DFT results

r2SCAN+rVV10 gives CsRbAuTl2In4 (I4mm) an average volume per atom of 32 A^3/atom.

PBEsol gives the (310) surface of Nb4N5 (I4/m) an electron work function of 3.5 eV.

r²SCAN predicts that the point defect V(N)^{×} in Ca5Al2Si2N8 (Pbcn) (N-rich) has a defect formation energy of 4.5 eV.

r²SCAN predicts that the (110) surface of Ca4Al6O13 (I-43m) has an ionization potential of 4.8 eV.